| Compound | System | Functional | Remark | Barrier height from the adsorbed reactant to the transition state [eV] |
|---|---|---|---|---|
| the reaction Rh(MeCp)(chd)* → Rh(MeCp)* + chd* on Rh(111) precovered with 10.2 H per nm² | 1.57 nm² cell, chd: 1,3-cyclohexadiene | optB88-vdW//rev-vdW-DF2 | the same calculation in rev-vdW-DF2 missed its lab check on clean surfaces' barriers; the saddle is mainly another motion than the bond's breaking | 1.33 |